{"formula": "CaPb2SnPo2Te2", "sg": "Pmmm", "xc": "r²SCAN+rVV10", "bulk modulus [GPa]": 43}
{"formula": "Li2CoFeAlS5", "sg": "P1", "xc": "the RPA on formation and cohesion (on r²SCAN's orbitals)", "remark": "from ferromagnetic hcp Co", "formation energy by the RPA [eV per atom]": -1.03}
{"formula": "CuNi2O3", "sg": "C2/m", "xc": "HSE06 fit to orders, Monte Carlo", "remark": "classical, and 571 K with the quantum factor", "Néel temperature by the fit to orders in HSE06 [K]": 252}
{"formula": "CsScGeSe4", "sg": "I-4", "xc": "HSE06", "theoretical least direct gap [eV]": 3.25}
{"formula": "poitevinite (CuSO4·H2O)", "xc": "r²SCAN+U", "density [g/cm³]": 3.35, "energy above competing phases [meV/atom]": -13}
{"formula": "La2Yb2Te5", "sg": "Cmcm", "xc": "r²SCAN+rVV10", "density [g/cm³]": 6.81, "energy above competing phases [meV/atom]": 46, "cohesive energy [eV/atom]": 4.65, "states at Fermi level [per eV per atom]": 0.55}
{"formula": "FeF3", "sg": "I4_1/amd", "xc": "r²SCAN+U", "gain of the lowest order found, collinear or not, over the try's own [meV per magnetic atom]": 12.0, "gain of a non-collinear order with the crystal held [meV per magnetic atom]": 12.5, "angle between the nearest spins that lie on no one line [°]": 144, "gain of a non-collinear order over the lowest collinear one [meV per magnetic atom]": 12.0, "gain of a non-coplanar order over the lowest flat or collinear one [meV per magnetic atom]": 0.0, "lead of the lowest order, collinear or not, over parallel spins [meV per magnetic atom]": 155}
{"formula": "LiNbO3-type FeScO3", "sg": "R3c", "xc": "HSE06", "theoretical band gap [eV]": 4.00}
{"formula": "HfV2Zn4", "sg": "P-6m2", "xc": "r2SCAN", "net magnetic moment [μB/atom]": 0.00}
{"formula": "Ni2MnF6", "sg": "P4_2/mnm", "xc": "r²SCAN+U", "net magnetic moment [μB/atom]": 0.00}
{"formula": "CuWF8", "sg": "P-1", "xc": "r²SCAN+rVV10", "density [g/cm³]": 5.01, "energy above competing phases [meV/atom]": 25, "cohesive energy [eV/atom]": 4.53}
{"formula": "Ag3ScO3", "sg": "P-1", "xc": "r2SCAN", "formation energy [eV/atom]": -1.47}
{"formula": "Fe2Ru3IrSn2", "sg": "Pn-3m", "xc": "r2SCAN", "net magnetic moment [μB/atom]": 1.14}
{"formula": "Gd2PdAuSe5", "sg": "P1", "xc": "r²SCAN+rVV10", "density [g/cm³]": 7.83, "energy above competing phases [meV/atom]": 92, "cohesive energy [eV/atom]": 4.59, "states at Fermi level [per eV per atom]": 0.25}
{"formula": "cryolite-type Na3FeF6", "xc": "r2SCAN", "density [g/cm³]": 3.22, "energy above competing phases [meV/atom]": -30, "cohesive energy [eV/atom]": 4.20}
{"formula": "Cu8Bi", "sg": "Pmma", "xc": "r2SCAN", "volume [Å³/atom]": 14.1}